Computed values

[GGA-PBEsol] trigonal intermetallic In3Bi2 [P-3m1]: mean atomic volume = 31.4 Å³/atom